Simulation summary

[transition-state theory on optB88-vdW//r2SCAN+rVV10 (no better than guessing on published processes)] TiSi2(001) (C54, bare) vs. SiO2 (amorphous, 4.1 OH/nm²), initial uptake of Hf(NO3)4 with no inhibitor, precursor supplied at 10 Pa (remark: r2SCAN+rVV10 missed its lab check on sticking probabilities; first steps on ideal surfaces, not a film's selectivity; one patch of a glass that a learned potential made; the limits are for a further step that takes 1 s or no time; the slab has a lower form; this approach missed its lab check on selectivity; uptake on TiSi2(001) may be too high): lower limit of lg(r_TiSi2(001)/r_SiO2) at 150 °C = 0.0, upper limit of log10 of the uptake rate on TiSi2(001) over that on SiO2 at 150 °C = 1.5